According to DFT (PBEsol), InBAlAs₃ [Imm2, #44] has a formation energy of 0.0 eV/atom.
At the SevenNet-0 (machine-learned potential) level, InAlPBi [R3m, #160] shows a formation energy of -0.1 eV/atom.
At the PET-MAD-S 1.6 (machine-learned potential) level, RbNaF₂ [P4/mmm, #123] shows a formation energy of -2.8 eV/atom.
According to r2SCAN meta-GGA, ScTaS6 [Pm] (remark: doubtful: it includes the strain energy of another functional's geometry) has a formation energy of -1.1 eV/atom.